Calculated properties

In$_{2}$TeSe in P6$_{3}$mc, freestanding sheet, N = 2 layers / r²SCAN+D3(BJ) / computed band gap 1.19 eV
InSe$_{3}$ in P1, freestanding sheet, 1 layer thick / PBEsol+D3(BJ) (remark: doubtful) / ionization potential 5.06 eV
Mg$_{2}$PbF$_{6}$ in P$\bar{3}$1m / SevenNet-0+D3(BJ) (machine-learned potential) / bulk modulus 57 GPa
Bi$_{8}$Se$_{5}$S in C2/m / r²SCAN+D3(BJ) / density of states within about 0.4 eV of the Fermi level 0.143 states/eV per atom
Zr$_{2}$Pt$_{2}$Ga in C2/c, (010) slab, film thickness 5.6 Å / HSE06 (remark: doubtful: it includes the strain energy of another functional's geometry) / surface energy 1.78 J/m²
LuHOS in P2$_{1}$/m / r²SCAN / mean distance from Lu to its 3 nearest neighbours 2.307 Å
ScCuZnAl in F$\bar{4}$3m, neutral Sc on the Cu site (ScCu), calculated in a cell of 32 atoms / r²SCAN / mean outward shift of the defect site's first shell of neighbours 0.117 Å / largest shift of a host atom 0.143 Å
YLuBi2O8 in C2 / HSE06 / shear modulus (Hill average) 48.80 GPa / Young's modulus (Hill average) 131.4 GPa / Poisson's ratio (Hill average) 0.347 / longitudinal speed of sound in a polycrystal 4.889 km/s / transverse speed of sound in a polycrystal 2.369 km/s / elastic Debye temperature 338.1 K
Sn3Ge7Si2 in C2, neutral Ge vacancy (site 4 of 6), 36-atom cell / HSE12s / density of states within about 0.4 eV of the Fermi level 0.137 states/eV per atom
AuHS in Aem2 / vdW-DF3-opt2 / formation energy -0.15 eV per atom
NiS$_{6}$F$_{2}$ in C2/m, freestanding sheet, 1 layer thick / rVV10 (remark: not the ground state) / largest spin moment on one atom 1.533 μB
LuSn2 in Cmcm, (001) surface, 6.4 Å film / r²SCAN / mean distance to the nearest neighbour 3.047 Å / distance between the film's outermost nuclei 4.541 Å / shortest distance between two atoms 2.954 Å
Chevrel phase CeMo$_{6}$S$_{8}$, substitutional Nb on the Mo site (NbMo), site fraction 1/12 / LDA (remark: doubtful) / net spin moment of the cell 0.402 μB / largest spin moment on one atom 0.161 μB
ScTi$_{3}$ in Cmcm, (001) slab, film thickness 9.3 Å / LDA / density of states within about 0.2 eV of the Fermi level 1.580 states/eV per atom
BaSr2GaO4F in I4/mcm, Cd substituting for Ga, 1 in 4 / DD-r²SCANH (remark: doubtful: the run may have ended in a false, metastable or unconverged electronic or spin state) / computed widest gap near the Fermi level 5.060 eV / computed gap between filled and empty levels 0.000 eV / largest spin moment on one atom 0.251 μB
Mg$_{2}$LaPd in Cmcm, (100) slab, film thickness 10.7 Å / r²SCAN / work function 3.21 eV
ZrPbO$_{4}$ in I4$_{1}$md, (110) slab, film thickness 12.3 Å / r²SCAN / ionization potential 7.92 eV
Cs$_{2}$AgCl$_{7}$ in I4/mmm, (010) slab, film thickness 7.6 Å / r²SCAN / electron affinity 6.09 eV
Ru$_{2}$CuO$_{6}$ in P4$_{2}$/mnm / PBEsol / density of states within about 0.4 eV of the Fermi level 0.593 states/eV per atom
VSiTe in P4/nmm, substitutional I on the Te site (I$_{\mathrm{Te}}$), site fraction 1/8 / optPBE-vdW / density of states within about 0.4 eV of the Fermi level 0.655 states/eV per atom
Pd$_{2}$Au$_{6}$Al in C2/m, (110) slab, film thickness 8.7 Å / PBEsol / surface energy 1.41 J/m²
R-Nb$_{2}$O$_{5}$, substitutional P on the O site (PO) (next to 3 Nb), site fraction 1/30 / r²SCAN+rVV10 / net spin moment of the cell 1 μB / largest spin moment on one atom 0.519 μB
Au$_{4}$In$_{4}$Te$_{3}$Se$_{5}$ in P1 / HSE06 / formation energy -0.43 eV per atom
Hf$_{2}$ZrAl in P4/mmm, neutral Al on the Zr site (AlZr), 32-site supercell, all Δμ = 0 relative to the elemental phases / optPBE-vdW (remark: doubtful: it includes the strain energy of another functional's geometry) / formation energy -0.25 eV
GeSbTe in Pnna / rev-vdW-DF2 / volume 33.4 Å³ per atom
TiRu$_{2}$Al in P4/mmm / LDA / density of states within about 0.2 eV of the Fermi level 0.642 states/eV per atom / mean Fermi velocity 3.894 10⁵ m/s
PtNiCu$_{2}$Al$_{6}$ in P3m1, substitutional In on the Al site (InAl) (site 6 of 6), site fraction 1/24 / HSE06 / substitution energy 0.72 eV
MgY$_{2}$S$_{4}$ in Cmc2$_{1}$, neutral S interstitial (S$_{\mathrm{i}}$), 42-site supercell, all Δμ = 0 relative to the elemental phases / PBEsol / formation energy 1.24 eV
Zr2TeSe in Amm2 / HISS+SOC / volume 21.6 Å³ per atom
Fe$_{2}$Co$_{3}$Al in P2/m / r²SCAN / lattice constant a 4.002 Å / lattice constant b 2.845 Å / lattice constant c 6.333 Å / density 7.655 g/cm³ / mean distance to the nearest neighbour 2.437 Å / mean distance from Al to its 8 nearest neighbours 2.478 Å
WCo$_{2}$ in Fd$\bar{3}$m / HSE06 / net magnetic moment 1.48 μB per atom
La$_{2}$Ru$_{3}$Co in R$\bar{3}$m, substitutional Ba on the La site (BaLa), site fraction 1/8 / PBEsol+DMFT / largest lasting moment of a d shell in the paramagnet 0.874 μB / largest instantaneous moment of a d shell 1.639 μB